Computed values

c-boron nitride, Co_B defect, most favourable atomic arrangement for each defect charge by r2SCAN (remark: the spin is unsure; not checked against measurements) => (+1/0) defect level above the top of the valence band 0.90 eV, pressure coefficient of ε(+1/0) − EV 4 meV/GPa, pressure derivative of the (+1/0) level depth below the conduction-band minimum -1 meV/GPa
anatase TiO2 (I41/amd), Ba on Ti's site by HSE06 (remark: the host's gap is unsure) => (0/-2) defect level above the top of the valence band 2.13 eV, (0/-2) defect level below the bottom of the conduction band 1.55 eV
2H-aluminium nitride, C_N–Si_Al complex, most favourable atomic arrangement for each defect charge by HSE06 (remark: the pair may not be bound; not checked against measurements) => (+2/+1) defect level above the top of the valence band 0.05 eV, pressure coefficient of ε(+2/+1) − EV -11 meV/GPa, pressure derivative of the (+2/+1) level depth below the conduction-band minimum 54 meV/GPa
an extra Mo atom in organosilicate glass (SiCOH) with one methyl group to three Si, mean over cells' lowest sites by r2SCAN+rVV10 on r2SCAN geometries (remark: not checked against measurements; the glass is a bond-switching model) => (+2/+1) defect level above the top of the valence band 2.01 eV, (+1/0) defect level above the top of the valence band 3.53 eV
wurtzite beryllium monoxide, S_O defect by G0W0@r2SCAN + r2SCAN relaxation energies (remark: an unsure finite-size correction; the carriers may be the host's own; a charge may not be stable; the host's gap may be too narrow; not converged with the cell's size; not checked against measurements) => (+4/+3) defect level above the top of the valence band 1.34 eV, (+3/+2) defect level above the top of the valence band 0.92 eV
C (carbon) (#227), C_i–C_i complex, most favourable atomic arrangement for each defect charge by HSE06 => acceptor ionization energy (0/-1) 4.87 eV, pressure coefficient of ε(0/-1) − EV 11 meV/GPa, pressure derivative of the (0/-1) level depth below the conduction-band minimum -6 meV/GPa
As2Se3 (C2/m), F on Se's site, on the 4i site with 3 As neighbours at a mean 2.64 Å by r2SCAN+rVV10 with HSE06 band edges (remark: this method missed its lab check) => (+1/-1) defect level above the top of the valence band 0.60 eV, (+1/-1) defect level below the bottom of the conduction band 0.46 eV
wurtzite gallium mononitride (#186), Ti_Ga defect by r2SCAN with HSE06 band edges + a polaron self-interaction correction (remark: less sure for a partly filled d or f shell; the host's gap may be too narrow; this method missed its lab check) => (+1/0) defect level above the top of the valence band 2.93 eV, donor ionization energy (+1/0) 0.29 eV